Computed values

formula & case & method & remark & result \\
\hline
V_O defect in the interface region of a-HfO$_2$ on a-InGaZn$_4$O$_7$ & 2.7 Å from interface 1 on the amorphous InGaZn$_4$O$_7$ side & DFT-HSE06 & one site in one model; one charge is only metastable; includes a wider rearrangement of the stack; a lower structure may be missing; this method missed its lab check & E$_t$ − E$_v$ (+2/+1), a-InGaZn$_4$O$_7$ 3.60 eV \\
V_O defect in the interface region of a-Al$_2$O$_3$ on a-InGaZn$_4$O$_7$ & 5.2 Å from interface 1 on the amorphous Al$_2$O$_3$ side & TASK & one site in one model; one charge is only metastable; a nearby site is lower; a lower state of another sort isn't counted; includes a wider rearrangement of the stack; a lower structure may be missing; the same calculation in HSE06 missed its lab check & E$_t$ − E$_v$ (+2/0), a-InGaZn$_4$O$_7$ 3.15 eV \\